Computed values

We ran r²SCAN+rVV10 on P-6m2 MoP(0001) on R-3m NaErS2(10-14) (remark: this method failed a lab check: work of separation) and found that its work of separation W_sep is 1.70 J m-2.
When P63/mmc Ti2GaC(0001) on P63/mmc MoS2(0001), fit 2 is calculated with r²SCAN+rVV10 with HSE06 band edges (remark: this method failed a lab check: a barrier's change between two metals on one substrate), the Schottky barrier Φ_n is 0.678 eV and the Schottky barrier Φ_p is 0.769 eV.
When C2 BaTi2O5(10-1) on Pm-3m SrTiO3(110) is calculated with r²SCAN+rVV10 with HSE06 band edges, the VBO (film − the substrate) is 0.158 eV and the CBO (film − the substrate) is 0.393 eV.
We ran HSE06+SOC on In0.8125Ga0.1875As/In0.6875Al0.3125As on InP(001) and found that its CBO (second layer − the first layer) is 0.394 eV, its VBO (first layer − the second layer) is 0.188 eV, its computed band gap E_g of the first layer is 0.421 eV and its computed band gap E_g of the second layer is 1.00 eV.
We ran r²SCAN+rVV10 on a cubic ScAl₃ (110)/perovskite SrBiO₃ (010) junction and found that its shortest distance across the interface is 1.76 Å and its interfacial dipole is -0.0427 eV.
When a cubic CaTe (100)/cubic Si (100) junction, lattice match 2 is calculated with r²SCAN+rVV10, the shortest distance across the interface is 2.69 Å and the interfacial dipole is -1.36 eV.
We ran r²SCAN+rVV10 on monolayer MoTeS stacked on monolayer WSSe and found that its adhesion energy is 18.0 meV/Å², its d_interlayer is 3.44 Å and its interfacial dipole is 0.124 eV.
When a fcc Ag (110)/orthorhombic BeSiN₂ (010) stack is calculated with r²SCAN+rVV10 with HSE06 band edges (remark: this method failed a lab check: a barrier's change between two metals on one substrate), the Schottky barrier Φ_n is 3.70 eV and the Schottky barrier Φ_p is 2.81 eV.
We ran r²SCAN+rVV10 on VTe₅ (space group Cmcm, no. 63) and found that its work of adhesion to the MgO(001) surface from r2SCAN with the rVV10 van der Waals correction is 0.23 J m-2 and its γ_int with MgO(001) (r2SCAN+rVV10) is 1.18 J m-2.
We ran r²SCAN+rVV10 with HSE06 band edges on orthorhombic BaCO₃ (101) grown on cubic SrTiO₃ (100) and found that its VBO (film − the substrate) is -0.511 eV and its CBO (film − the substrate) is 2.42 eV.
We ran r²SCAN+rVV10 on a trigonal Ti₂O (01-11)/rhombohedral PdCoO₂ (01-12) junction and found that its work of separation W_sep is 3.51 J m-2, its shortest distance across the interface is 1.88 Å and its contact potential difference Φ(film) − Φ(substrate) is -1.47 eV.
We ran r²SCAN+rVV10 with HSE06 band edges on antifluorite Na₂O (111) grown on orthorhombic KAuO₂ (011) and found that its VBO (film − the substrate) is 1.19 eV and its CBO (film − the substrate) is 1.88 eV.